(101) surface of α-cristobalite SiO2 with 4.9 Q³ silanols/nm², band of the bend of OH bonded to Mo (mixed with the torsion of OH bonded to Mo; the lower in wavenumber of 2 such; one mode per cell) at the reacting site after the step O-MoCl3(OH)* + H2O → O-MoCl2(OH)2* + HCl (earlier: MoCl5 binds at O-H and loses Cl as HCl, then H2O replaces the grafted group's Cl with OH, releasing HCl), 1.6 nm² surface cell / r2SCAN+rVV10 (remark: not checked against measurements; the product may have lower forms) / infrared band strength per cell for out-of-plane polarisation: 0.4 km/mol
clean Si(001)-2×1, band of the symmetric B-H stretch of BH2 bonded to Si and Sn (one mode per cell) at the reacting site after the step BH3(g) → BH2* + H* (at the two atoms of one dimer (bare Si and bare Sn)), 2.4 nm² cell / PBEsol (remark: not checked against measurements; the product may have lower forms; rough, from few k-points) / integrated IR absorption intensity per cell, summed over both in-plane polarisations: 0.0 km/mol